First-principles data

Within PBEsol ΔSCF on r²SCAN+rVV10 geometries, a surface Ta atom (bonded to 5 N, and to C of the adsorbate; 0.6 Å below the adsorbate-free surface's top heavy atom) beside intact adsorbed AlMe2Cl on distorted form of the adsorbate-free c-TaN(100) surface (surface concentration Γ = 0.65 nm⁻²) (remark: its lab check passed, but had no case like this; the thin slab distorts; the surface is metastable, as it has a lower form; the slab is probably too thin, so it may be 0.4 eV off) is found to have a Ta 4f7/2 chemical shift referenced to the substrate's own Ta 4f7/2 line of -0.17 eV.

Within r²SCAN ΔSCF on r²SCAN+rVV10 geometries, a Ta atom (in Cl4Ta; bonded to 4 Cl, and to 2 Co of the surface) of the adsorbed product of the step TaCl5 → TaCl4* + Cl* on bare Co(0001) (coverage 1.19 per nm²) (remark: not checked against measurements; the product may have lower forms; about the mean of a spin-split line; less sure for a transition metal in a compound) is found to have a shift in Ta 4f7/2 core ionisation energy (binding energy plus adsorbate-free surface work function) relative to tantalum attached to 5 Cl in TaCl5 gas of -4.84 eV, an initial-state Ta 4f7/2 binding energy shift (vs. Ta bound to 5 Cl in gaseous TaCl5, work function of the adsorbate-free surface added) of -1.48 eV and a final-state (FS) term of the Ta 4f7/2 CLS (ref. Ta bound to 5 Cl in TaCl5 gas, adsorbate-free surface WF added) of -3.36 eV.

Within RPBE ΔSCF on r²SCAN+rVV10 geometries, a Ta atom (in Cl4Ta; bonded to 4 Cl, and to Ta of the surface) of the adsorbed product of the step TaCl5 → TaCl4* + Cl* on bare (110)-oriented tantalum surface (surface concentration Γ = 0.81 nm⁻²) (remark: not checked against measurements; the product may have lower forms; less sure for a transition metal in a compound) is found to have a shift in Ta 4f7/2 core ionisation energy (binding energy plus adsorbate-free surface work function) relative to tantalum attached to 5 Cl in TaCl5 gas of -5.58 eV.

Within r²SCAN ΔSCF on r²SCAN+rVV10 geometries, a Ta atom (in Cl4Ta; bonded to 4 Cl, and to O of the surface) of the adsorbed product of the step O-H* + TaCl5 → O-TaCl4* + HCl on a-Ta2O5 (4.7 OH/nm²) (surface concentration Γ = 0.79 nm⁻²) (remark: its lab check passed, but had no case like this; one small patch, and a learned potential made the glass; the surface is metastable, as it has a lower form; the product may have lower forms; less sure for a transition metal in a compound) is found to have a Ta 4f7/2 chemical shift referenced to the substrate's own Ta 4f7/2 line of 0.31 eV, an initial-state contribution to the Ta 4f7/2 core-level shift relative to the substrate peak of 0.12 eV and a ΔBE_final(Ta 4f7/2) vs. substrate peak of 0.19 eV.